Calculations on a Sn atom (bonded to 4 Cl, and to 2 O of the surface) of intact adsorbed SnCl4 on amorphous HfO₂ with 6.7 OH groups/nm² (0.84 nm⁻² coverage) with r²SCAN ΔSCF on r²SCAN+rVV10 geometries (remark: not checked against measurements; one small patch, and a learned potential made the glass) yield a tin 3d5/2 core-electron binding energy shift (ΔCEBE) from Sn bonded to 4 Cl in gaseous SnCl₄ of -3.03 eV, an initial-state Sn 3d5/2 chemical shift referenced to Sn bonded to 4 Cl atoms in the free SnCl₄ molecule of -1.95 eV and a final-state relaxation contribution to the Sn 3d5/2 chemical shift from tin bonded to 4 chlorine atoms in the free SnCl₄ molecule of -1.08 eV.

With HSE06 ΔSCF on r²SCAN+rVV10 geometries, we obtain for a Sn atom (in C4H12N2Sn; bonded to 2 N, and to 2 O of the surface) of the adsorbed product of the step O-H* + O-Sn(NMe2)3* → (O)2Sn(NMe2)2* + HNMe2 (earlier: Sn(NMe2)4 binds at O-H and loses NMe2 as HNMe2) on amorphous InGaZnO4 with 6.9 OH per nm² (coverage 0.86 per nm²) (remark: not checked against measurements; one small patch, and a learned potential made the glass; the surface is metastable, as it has a lower form; the product may have lower forms) a chemical shift of the Sn 3d5/2 binding energy relative to Sn bonded to 4 N in gaseous Sn(NMe2)4 of -0.52 eV.